First-principles data

| Compound | Symmetry | System | Functional | Remark | Result | expt. |
|---|---|---|---|---|---|---|
| β-GaSe | P63/mmc | - | r2SCAN | - | electron band mass 0.24 m_0 | electron mass 1.6 m_e (hexagonal, along c) |
| NaZnFe2O4 | R-3m, No. 166 | - | r2SCAN | the magnetic order is undecided | magnetization M 0.00 μB per atom | - |
| LaFe6Co6B6 | R-3m, No. 166 | - | r2SCAN | - | volume 10.4 A^3/atom | - |
| BiAsTeSe2 | P3m1, No. 156 | - | r2SCAN+D4 | - | ΔHf -0.23 eV/atom | - |
| W2O3(BO3)2 | Pba2, No. 32 | - | r2SCAN | - | magnetization M 0.00 μB per atom | - |
| LuZnAlC2 | P3m1, No. 156 | - | r2SCAN+rVV10 | - | density 7.92 g/cc; cohesive energy per atom 5.39 eV/atom | - |
| WRePt2 | P4/mmm, No. 123 | - | PBE | - | density 20.60 g/cc; ΔE vs. competing phases 189 meV per atom; cohesive energy per atom 6.93 eV/atom; DOS at the Fermi level 0.81 per eV per atom | - |
| YPd2Be3 | R-3m, No. 166 | - | PBEsol | - | volume 14.8 A^3/atom | - |
| Na5InO4 | Pmmn, No. 59 | - | HSE06 | - | calculated direct band gap 3.31 eV | - |
| Li2ZnSiO4 | I-42m, No. 121 | temperature: 300 | Boltzmann equation in r2SCAN | - | mean κ_lat at room temperature obtained by solving the phonon Boltzmann equation with r2SCAN force constants 19.22 W m-1 K-1; κ_lat along the lowest-conductivity axis (T = 300 K, r²SCAN) 11.77 W m-1 K-1; r2SCAN anisotropy ratio (max/min) of the lattice thermal conductivity κL at room temperature 1.9; r2SCAN average phonon linewidth-to-frequency ratio at room temperature 1.0 %; fraction of the phonon thermal conductivity carried by interband tunneling at room temperature (r2SCAN BTE) 2 % | - |
| L21 Cu2ZrAl | - | - | r2SCAN, for the best-conducting or the mean polarisation | above a zero of ε1 at 1.06 eV that is too damped to count | ħω_p of the lowest plasmon (most conductive polarisation or polarisation average) 14.85 eV | - |
| RbGeBr3 | R3c, No. 161 | - | r2SCAN+rVV10 | - | density 3.94 g/cc; ΔE vs. competing phases 17 meV per atom; cohesive energy per atom 3.04 eV/atom | - |
| Pd5B2 | C2/c, No. 15 | - | r2SCAN, from the Fermi surface | - | ⟨ωp⟩ 4.20 eV | - |
| RbLaTi2O6 | Amm2, No. 38 | - | r2SCAN | - | density 5.62 g/cc; ΔE vs. competing phases 10 meV per atom; cohesive energy per atom 6.41 eV/atom | - |
| CaInSn2 | P4/mmm, No. 123 | - | PBE | - | volume 27.1 A^3/atom | - |
| Ag2SrSiTe4 | I222, No. 23 | - | r2SCAN | - | volume 31.0 A^3/atom | - |